crystal	symmetry	case	theory	E_vac − E_F [eV]
AlCu6Si(100) surface	Pmm2	-	DFT (r2SCAN)	4.61
MnFe3Ga	P21/m	(011) surface	DFT (r2SCAN)	3.95